Q: What does r²SCAN give for migration of the Sb interstitial in diamond-cubic Ge (space group Fd-3m, #227) (path: the lowest for long-range travel, charge +1)?
A: The migration barrier Em is 0.80 eV.

Task: estimate the r²SCAN result for vacancy-mediated Cu diffusion in Os (space group P63/mmc, #194) (on Os's site, paired with a vacancy of Os) (remark: not checked against measurements).
Answer: migration barrier within the (001) plane 2.86 eV, Em (3D), upper bound 2.98 eV, maximum saddle-point energy of the dopant-moving jumps, with the lowest dopant–vacancy pair as zero 1.24 eV and solute–vacancy binding energy (positive = attractive) 0.34 eV

Q: What does r²SCAN give for vacancy-mediated Ta diffusion in tungsten silicide WSi2 (space group I4/mmm, #139) (on W's site, paired with a vacancy of W) (remark: not checked against measurements; a structure wasn't relaxed in its final electronic state; an upper bound; activation energies built on it missed their lab check)?
A: The migration barrier within the (001) plane is 7.21 eV, the Em (3D), upper bound is 9.86 eV and the maximum saddle-point energy of the dopant-moving jumps, with the lowest dopant–vacancy pair as zero is 6.70 eV.

Q: What does PBEsol give for vacancy-mediated Au self-diffusion in face-centered cubic Au (path: a nearest-neighbour hop)?
A: The migration barrier Em is 0.64 eV.

Task: estimate the PBEsol result for diffusion of the Co self-interstitial in bulk B20 CoSi (remark: the same calculation in r2SCAN missed its lab check; not relaxed in its magnetic state).
Answer: migration activation energy 1.29 eV

Task: estimate the PBEsol result for Ti_i in titanium silicide Ti5Si3 (space group P63/mcm, #193) (remark: the same calculation in r2SCAN missed its lab check on diffusion in compounds; its lowest form is Ti on Si's site plus Si interstitial; a lower path may exist).
Answer: migration barrier perpendicular to the c axis 2.65 eV, basal-plane diffusion activation energy Q, E_f + Em, stoichiometric composition at 300 °C 5.10 eV and diffusion barrier within the basal plane with the lowest metastable state along the pathway as the energy zero 2.48 eV

Q: What does RPBE give for diffusion of the pair of substitutional Cu and a vacancy on N sites along the Σ3 (112)[1-10] symmetric tilt grain boundary in rock-salt TiN (remark: not checked against measurements; a path might leave an antisite behind)?
A: The migration activation energy Ea,m parallel to [11-1] is 4.55 eV, the excess migration barrier over bulk for the easiest direction is -0.14 eV and the migration barrier in the easiest direction minus the bulk's, plus the segregation energy is -3.92 eV.

Task: estimate the HSE06 result for migration of the In interstitial in o-HfO2 (space group Pca21, #29) (path: the lowest for long-range travel along one line, charge +1) (remark: not checked against measurements).
Answer: migration barrier Em 1.42 eV

Task: estimate the PBEsol result for vacancy-mediated Rh self-diffusion in Rh (space group Fm-3m, #225) (path: a nearest-neighbour hop).
Answer: migration barrier Em 2.00 eV

Task: estimate the r²SCAN result for C migration by the vacancy mechanism in wurtzite ZnO (space group P63mc) (path: the lowest for long-range travel, on O's site, paired with a vacancy of O, charge 0) (remark: not checked against measurements).
Answer: migration barrier Em 1.84 eV

Q: What does RPBE give for diffusion of the Cu_W-V_W complex in α-W (path: the lowest for long-range travel)?
A: The migration barrier Em is 1.75 eV.

Task: estimate the PBEsol result for migration of the F interstitial in cubic BAs (space group F-43m, #216) (path: the lowest for long-range travel, charge -1) (remark: not checked against measurements).
Answer: migration barrier Em 0.74 eV